{"compound": "RbNa2Bi intermetallic", "space_group": "Fm-3m", "system": "(110) surface plane, slab thickness = 11.3 Å", "method": "hybrid DFT (HSE06)", "specific surface energy [J m⁻²]": 0.2}